amorphous oxide of In and Zn in the atomic ratio 1:1, O atom (bonded to 2 In and 2 Zn; 3.61 Å from the defect) at interstitial H (charge +1; as a hydroxyl; nearest metals In at 2.6 Å, Zn at 2.6 Å, In at 2.6 Å, In at 2.7 Å and In at 3.2 Å) | HSE06 on r²SCAN geometries (remark: such values missed their lab check; a learned potential made the glass) | NQCC C_Q for ¹⁷O 2.96 MHz
In-Ga-Zn oxide (amorphous, 1:2:1 metal atomic ratio), O atom (bonded to 2 Ga and 1 Zn; 2.84 Å from the defect) at an O vacancy (charge 0; the missing O was bonded to 1 In, 1 Ga and 1 Zn; nearest metals Ga at 1.7 Å, In at 1.8 Å, Zn at 1.9 Å, Ga at 3.7 Å and In at 4.0 Å) | LAK on r²SCAN geometries (remark: such values missed their lab check; a learned potential made the glass) | NQCC C_Q for ¹⁷O -5.86 MHz
amorphous InGaZnO4 of low density (5.24 g/cm³), O atom (bonded to 2 In, 1 Ga and 1 Zn; 2.73 Å from the defect) at an O vacancy with one H 3.1 Å away (charge -1; as H on metal; the missing O was bonded to 1 In, 2 Ga and 1 Zn; the metals nearest to the vacant site are Zn at 1.6 Å, In at 2.0 Å, Ga at 2.3 Å, In at 3.2 Å and Ga at 3.4 Å) | DFT (r2SCAN) (remark: such values missed their lab check; a learned potential made the glass; it may ionize in a larger cell; metals trap two of the electrons, and in HSE06 such forms are almost never as stable as charge +1) | NQCC C_Q for ¹⁷O 2.76 MHz | EFG asymmetry parameter η 0.69
amorphous oxide of Ga and Zn in the atomic ratio 1:1, O atom (bonded to 1 Ga and 2 Zn; 3.88 Å from the defect) at interstitial H (charge +1; as a hydroxyl; nearest metals Zn at 2.5 Å, Ga at 2.5 Å, Ga at 2.5 Å, Ga at 2.6 Å and Zn at 2.8 Å) | DFT (r2SCAN) (remark: such values missed their lab check; a learned potential made the glass; includes a lasting rearrangement of the glass) | NQCC C_Q for ¹⁷O 5.31 MHz | EFG asymmetry parameter η 0.52